Relaxed structures from a DFT study of SiCl2N(C(CH3)(NCH(CH3)2))(CH(CH3)2) adsorbed on Ni/Si-terminated NiSi(010) (axes b < a < c)

They can include metastable forms and reference structures, such as a clean host or a free molecule. Learned potentials proposed many of the starting structures, and made any amorphous part.

A slab (C8Cl2H17N2Ni60Si61), relaxed in rev-vdW-DF2 with the first 48 atoms held:
150
Lattice="15.2252 0 0 -4.7476 11.3801 0 0 0 25" pbc="T T F"
Ni 6.304 1.151 6
Ni 13.917 1.151 6
Ni 0.941 2.584 6
Ni 8.554 2.584 6
Si 3.21 2.788 6
Si 10.822 2.788 6
Si -1.292 3.429 6
Si 6.32 3.429 6
Ni 2.184 4.944 6
Ni 9.797 4.944 6
Ni 4.434 6.378 6
Ni 12.046 6.378 6
Si -0.91 6.582 6
Si 6.702 6.582 6
Si 2.2 7.222 6
Si 9.813 7.222 6
Ni -1.936 8.738 6
Ni 5.677 8.738 6
Ni 0.314 10.171 6
Ni 7.926 10.171 6
Si 2.582 10.375 6
Si 10.195 10.375 6
Si -1.92 11.015 6
Si 5.693 11.015 6
Si 4.785 0.365 7.682
Si 12.397 0.365 7.682
Si 0.283 1.005 7.682
Si 7.895 1.005 7.682
Ni 2.552 1.209 7.682
Ni 10.164 1.209 7.682
Ni 4.801 2.643 7.682
Ni 12.414 2.643 7.682
Si 0.665 4.158 7.682
Si 8.277 4.158 7.682
Si 3.775 4.798 7.682
Si 11.388 4.798 7.682
Ni -1.569 5.003 7.682
Ni 6.044 5.003 7.682
Ni 0.681 6.436 7.682
Ni 8.294 6.436 7.682
Si 4.157 7.952 7.682
Si 11.77 7.952 7.682
Si -0.345 8.592 7.682
Si 7.268 8.592 7.682
Ni 1.924 8.796 7.682
Ni 9.537 8.796 7.682
Ni -3.439 10.229 7.682
Ni 4.174 10.229 7.682
Si 10.741 2.877 9.248
Si -1.03 6.66 9.225
Si 2.323 7.112 9.205
Si 2.466 10.479 9.224
Si 5.794 10.941 9.239
Si -1.216 3.344 9.262
Ni 2.235 4.851 9.348
Ni 13.965 1.079 9.408
Ni 6.234 1.2 9.372
Ni 0.981 2.52 9.369
Ni 8.481 2.635 9.373
Si 3.259 2.707 9.424
Si 6.252 3.477 9.421
Ni 9.734 4.982 9.394
Ni 4.493 6.303 9.394
Ni 11.965 6.419 9.414
Si 6.772 6.519 9.443
Si 9.741 7.255 9.416
Ni 5.718 8.668 9.367
Ni -2.003 8.767 9.367
Ni 7.966 10.121 9.367
Ni 0.216 10.204 9.398
Si 10.239 10.325 9.396
Si -1.986 11.049 9.407
Ni 0.677 6.418 10.636
Ni 10.179 1.222 10.744
Ni 1.913 8.764 10.665
Ni 4.152 10.259 10.689
Ni 12.401 2.654 10.799
Ni -1.573 4.982 10.797
Si 12.319 0.402 10.947
Si 7.931 0.961 10.949
Si 0.625 4.165 10.94
Si 4.064 8 10.917
Si 11.403 4.754 10.982
Si -0.346 8.463 10.982
Si 7.255 8.661 11.147
Ni 9.557 8.781 11.149
Si 4.891 0.364 11.175
Si 0.29 0.995 11.181
Ni 2.579 1.136 11.226
Ni 4.739 2.651 11.235
Si 8.342 4.163 11.186
Si 3.72 4.844 11.174
Ni 6.044 4.936 11.228
Si 11.873 7.989 11.197
Ni -3.482 10.242 11.178
Ni 8.247 6.478 11.287
Ni 13.739 1.192 12.529
Ni 5.364 8.973 12.509
Ni 0.604 9.875 12.506
Si -1.601 10.632 12.527
Ni 6.508 0.896 12.647
Ni 8.782 2.345 12.569
Ni 0.72 2.694 12.603
Si -1.429 3.525 12.609
Ni 9.946 4.855 12.63
Ni 1.843 5.199 12.573
Si -0.546 6.247 12.578
Ni 12.259 6.223 12.62
Ni 4.132 6.548 12.588
Si 6.338 6.825 12.585
Si 2.018 7.539 12.627
Si 2.913 10.237 12.641
Ni 7.613 10.34 12.599
Si 11.041 2.804 12.678
Si 2.918 3.033 12.687
Si 6.577 3.144 12.68
Si 5.49 11.314 12.66
Si 10.025 7.156 12.787
Ni -1.628 8.372 12.837
Si 9.899 10.371 12.807
H 7.769 8.494 14.209
N 10.207 9.607 14.358
C 9.878 8.139 14.535
H 0.916 0.733 14.624
Si 12.236 6.812 14.771
H 8.108 6.938 15.026
C 8.408 7.995 14.957
H -2.715 10.825 15.177
H 13.668 0.605 15.264
Cl -1.49 8.324 15.296
C -3.636 11.375 15.422
N 10.773 7.433 15.469
C 10.406 10.421 15.585
Cl 12.954 5.195 15.905
H 8.186 8.477 15.92
C 9.156 11.207 16.011
H 8.271 10.566 16.114
H 1.282 0.557 16.353
H 10.667 9.711 16.382
H 8.984 5.665 16.536
C 10.394 7.296 16.911
H 14.083 0.329 16.975
H 10.564 5.131 17.149
H 9.605 8.039 17.088
C 9.801 5.917 17.226
H -3.287 8.648 17.687
H -2.873 6.925 17.839
C 11.527 7.648 17.883
H 9.399 5.907 18.251
H 11.128 7.636 18.908

A slab (C8Cl2H17N2Ni60Si61), relaxed in rev-vdW-DF2 with the first 48 atoms held:
150
Lattice="15.2252 0 0 -4.7476 11.3801 0 0 0 25" pbc="T T F"
Ni 6.304 1.151 6
Ni 13.917 1.151 6
Ni 0.941 2.584 6
Ni 8.554 2.584 6
Si 3.21 2.788 6
Si 10.822 2.788 6
Si -1.292 3.429 6
Si 6.32 3.429 6
Ni 2.184 4.944 6
Ni 9.797 4.944 6
Ni 4.434 6.378 6
Ni 12.046 6.378 6
Si -0.91 6.582 6
Si 6.702 6.582 6
Si 2.2 7.222 6
Si 9.813 7.222 6
Ni -1.936 8.738 6
Ni 5.677 8.738 6
Ni 0.314 10.171 6
Ni 7.926 10.171 6
Si 2.582 10.375 6
Si 10.195 10.375 6
Si -1.92 11.015 6
Si 5.693 11.015 6
Si 4.785 0.365 7.682
Si 12.397 0.365 7.682
Si 0.283 1.005 7.682
Si 7.895 1.005 7.682
Ni 2.552 1.209 7.682
Ni 10.164 1.209 7.682
Ni 4.801 2.643 7.682
Ni 12.414 2.643 7.682
Si 0.665 4.158 7.682
Si 8.277 4.158 7.682
Si 3.775 4.798 7.682
Si 11.388 4.798 7.682
Ni -1.569 5.003 7.682
Ni 6.044 5.003 7.682
Ni 0.681 6.436 7.682
Ni 8.294 6.436 7.682
Si 4.157 7.952 7.682
Si 11.77 7.952 7.682
Si -0.345 8.592 7.682
Si 7.268 8.592 7.682
Ni 1.924 8.796 7.682
Ni 9.537 8.796 7.682
Ni -3.439 10.229 7.682
Ni 4.174 10.229 7.682
Ni 13.915 1.132 9.345
Si 10.798 2.795 9.336
Si -1.266 3.405 9.326
Si -0.947 6.594 9.316
Si 2.211 7.202 9.334
Ni -1.954 8.74 9.342
Si 2.566 10.382 9.338
Si 10.189 10.375 9.346
Si 5.708 10.976 9.329
Ni 6.29 1.161 9.379
Ni 0.951 2.568 9.356
Ni 8.532 2.595 9.38
Si 3.231 2.783 9.385
Si 6.293 3.437 9.383
Ni 2.185 4.925 9.353
Ni 9.782 4.934 9.368
Ni 4.439 6.367 9.383
Ni 12.026 6.373 9.358
Si 6.717 6.565 9.382
Si 9.789 7.202 9.362
Ni 5.685 8.71 9.376
Ni 7.926 10.144 9.36
Ni 0.293 10.181 9.358
Si -1.928 11.014 9.351
Ni 0.641 6.424 10.95
Si 4.756 0.403 11.047
Si 12.413 0.358 11.03
Si 7.934 0.985 11.003
Ni 2.538 1.194 11.034
Ni 10.206 1.168 10.97
Ni 12.421 2.629 10.958
Si 0.654 4.151 11.026
Si 11.432 4.766 11.012
Ni -1.54 4.98 10.989
Si 4.12 7.996 11.008
Si 11.797 7.98 11.038
Si -0.355 8.584 11.018
Ni 1.909 8.806 10.983
Ni 9.547 8.786 11.017
Ni -3.463 10.246 11.034
Ni 4.172 10.238 11.024
Si 0.268 1.006 11.054
Ni 4.783 2.691 11.144
Si 8.246 4.184 11.076
Si 3.765 4.793 11.063
Ni 6.048 4.993 11.104
Ni 8.267 6.447 11.112
Si 7.273 8.552 11.095
Ni 6.311 1.157 12.524
Ni 8.586 2.515 12.498
Ni 9.841 4.884 12.546
Ni 12.085 6.331 12.541
Ni 0.287 10.152 12.542
Ni 13.869 1.137 12.597
Ni 0.861 2.571 12.593
Si 10.839 2.809 12.632
Ni 2.112 4.929 12.586
Ni 4.324 6.406 12.58
Si 2.169 7.193 12.563
Si 9.972 7.159 12.579
Ni -1.929 8.703 12.595
Ni 5.643 8.662 12.597
Ni 7.901 10.143 12.584
Si 2.516 10.476 12.613
Si 5.773 10.958 12.641
Si 3.087 2.843 12.67
Si -1.277 3.415 12.677
Si -0.894 6.644 12.671
Si 10.145 10.45 12.682
Si -1.858 10.972 12.682
Si 6.437 3.439 12.818
Si 6.582 6.492 12.834
N 6.399 4.191 14.403
H 8.926 5.008 14.381
C 6.867 5.603 14.606
Si 4.415 6.675 14.791
H 5.107 1.713 14.911
H 7.604 1.665 15.102
C 8.313 5.612 15.085
H 8.744 6.622 15.134
Cl 3.876 8.686 15.302
H 4.175 3.115 15.522
N 5.964 6.335 15.52
C 6.34 3.358 15.641
C 5.074 2.504 15.682
H 8.518 3.019 15.801
Cl 2.912 5.602 15.834
C 7.572 2.466 15.86
H 7.751 8.367 15.868
H 8.44 5.132 16.068
H 6.271 4.086 16.469
H 6.245 9.024 16.537
H 4.987 2.001 16.658
C 7.039 8.284 16.703
H 7.515 1.984 16.849
C 6.458 6.867 16.818
H 7.271 6.198 17.138
H 7.569 8.55 17.631
H 4.542 7.452 17.713
C 5.395 6.791 17.916
H 5.016 5.766 18.035
H 5.844 7.11 18.868

A slab (C8Cl2H17N2Ni60Si61), relaxed in rev-vdW-DF2 with the first 48 atoms held:
150
Lattice="15.2252 0 0 -4.7476 11.3801 0 0 0 25" pbc="T T F"
Ni 6.304 1.151 6
Ni 13.917 1.151 6
Ni 0.941 2.584 6
Ni 8.554 2.584 6
Si 3.21 2.788 6
Si 10.822 2.788 6
Si -1.292 3.429 6
Si 6.32 3.429 6
Ni 2.184 4.944 6
Ni 9.797 4.944 6
Ni 4.434 6.378 6
Ni 12.046 6.378 6
Si -0.91 6.582 6
Si 6.702 6.582 6
Si 2.2 7.222 6
Si 9.813 7.222 6
Ni -1.936 8.738 6
Ni 5.677 8.738 6
Ni 0.314 10.171 6
Ni 7.926 10.171 6
Si 2.582 10.375 6
Si 10.195 10.375 6
Si -1.92 11.015 6
Si 5.693 11.015 6
Si 4.785 0.365 7.682
Si 12.397 0.365 7.682
Si 0.283 1.005 7.682
Si 7.895 1.005 7.682
Ni 2.552 1.209 7.682
Ni 10.164 1.209 7.682
Ni 4.801 2.643 7.682
Ni 12.414 2.643 7.682
Si 0.665 4.158 7.682
Si 8.277 4.158 7.682
Si 3.775 4.798 7.682
Si 11.388 4.798 7.682
Ni -1.569 5.003 7.682
Ni 6.044 5.003 7.682
Ni 0.681 6.436 7.682
Ni 8.294 6.436 7.682
Si 4.157 7.952 7.682
Si 11.77 7.952 7.682
Si -0.345 8.592 7.682
Si 7.268 8.592 7.682
Ni 1.924 8.796 7.682
Ni 9.537 8.796 7.682
Ni -3.439 10.229 7.682
Ni 4.174 10.229 7.682
Ni 6.279 1.155 9.339
Si 3.204 2.776 9.349
Si 10.795 2.793 9.337
Si -1.272 3.387 9.333
Ni 2.184 4.926 9.342
Ni 4.444 6.363 9.35
Si -0.937 6.589 9.335
Si 2.225 7.202 9.326
Ni 7.932 10.153 9.343
Si 2.531 10.39 9.298
Si 5.724 10.995 9.327
Ni 13.925 1.105 9.437
Ni 0.945 2.557 9.351
Ni 8.53 2.597 9.374
Si 6.306 3.43 9.352
Ni 9.783 4.955 9.39
Ni 12.027 6.385 9.37
Si 6.722 6.599 9.384
Si 9.786 7.227 9.372
Ni -1.948 8.731 9.374
Ni 5.685 8.722 9.373
Ni 0.292 10.165 9.352
Si 10.208 10.356 9.367
Si -1.933 11.009 9.363
Ni 4.131 10.216 10.898
Si 7.875 0.981 11.004
Ni 10.147 1.188 10.996
Ni 12.399 2.614 11.005
Ni 4.774 2.654 11.028
Si 0.688 4.157 11.022
Si 8.225 4.226 11.047
Si 3.757 4.8 11.05
Si 11.445 4.786 11.003
Ni -1.526 4.965 10.985
Ni 6.019 5.002 11.026
Ni 0.688 6.43 10.953
Si 4.135 7.938 11.014
Si -0.292 8.581 11.014
Ni 1.958 8.78 10.991
Si 12.325 0.309 11.059
Si 4.815 0.373 11.055
Si 0.351 0.982 11.076
Ni 2.597 1.19 11.059
Ni 8.257 6.522 11.141
Si 11.751 7.966 11.073
Si 7.277 8.709 11.136
Ni 9.534 8.809 11.066
Ni -3.435 10.229 11.095
Ni 8.499 2.564 12.51
Si 10.709 2.901 12.537
Ni 9.798 4.977 12.499
Ni 12.071 6.316 12.527
Ni -1.893 8.679 12.542
Ni 6.316 1.118 12.593
Ni 13.874 1.096 12.571
Ni 0.93 2.577 12.583
Si -1.204 3.366 12.612
Ni 2.135 4.938 12.598
Ni 4.345 6.366 12.593
Si -0.884 6.623 12.627
Ni 5.567 8.738 12.575
Ni 0.376 10.118 12.572
Si -1.76 10.929 12.645
Si 3.178 2.882 12.695
Si 6.356 3.396 12.681
Si 6.568 6.652 12.661
Si 2.208 7.221 12.683
Si 2.642 10.446 12.687
Si 10.088 10.352 12.681
Si 5.512 10.999 12.653
Si 9.908 7.276 12.755
Ni 7.716 10.295 12.822
N 9.887 8.068 14.336
C 9.983 9.525 14.483
Si 13.311 0.568 14.649
H 11.799 5.931 14.747
H 9.351 5.306 14.801
H 6.159 8.806 14.906
N 8.598 10.156 14.883
H -3.159 9.488 14.998
Cl 11.445 1.306 15.357
C -4.087 9.925 15.4
H -3.954 11.012 15.426
C 10.192 7.194 15.524
H -2.844 7.442 15.504
C 9.197 6.035 15.623
H 8.152 6.375 15.566
C 11.625 6.652 15.573
C 6.395 9.316 15.855
H 5.864 10.276 15.878
H 8.294 8.44 16
C 7.905 9.462 16.029
Cl 14.543 1.568 16.062
H 10.058 7.821 16.418
H 11.023 9.582 16.439
H 11.785 6.098 16.512
H 9.344 5.488 16.566
H 6.005 8.689 16.673
C 8.234 10.077 17.395
H 7.77 11.067 17.51
H 9.314 10.192 17.554
H 7.836 9.426 18.188
